Calculated properties

A surface O atom (bonded to Hf, and to Ti of the adsorbate; 0.1 Å below the adsorbate-free surface's top heavy atom) beside the adsorbed product of the step O-H* + Ti(OiPr)4 → O-Ti(OiPr)3* + iPrOH on amorphous HfO2 surface with OH at an areal density of 6.7 nm⁻² (coverage 0.84 per nm²) was studied in r2SCAN ΔSCF on r2SCAN+rVV10 geometries (remark: its lab check passed, but had no case like this; one small patch, and a learned potential made the glass; the product may have lower forms), where its core-level O 1s binding energy (from the vacuum level of the adsorbate-free surface, calibrated to one measured line) equals 534.45 eV, its core-level O 1s binding-energy shift (relative to the substrate's own line) equals 0.10 eV, its initial-state part of the O 1s shift (relative to the substrate's own line) equals 0.12 eV and its final-state (screening) part of the O 1s shift (relative to the substrate's own line) equals -0.02 eV.

Within hybrid DFT (HSE06), B on Si's site next to Zr on Si's site in alpha-quartz SiO2 [P3221] (charge 0, spin 1/2, about C1 symmetry, nucleus: Si with 4 O at 1.60 to 1.64 Å, 3.01 Å from the atom with the most spin) (remark: the isotropic part lacks core polarization) is found to have a principal ²⁹Si hyperfine value (smallest in size) of 11.5 MHz, a principal ²⁹Si hyperfine value (middle in size) of 12.8 MHz and a principal ²⁹Si hyperfine value (largest in size) of 13.9 MHz.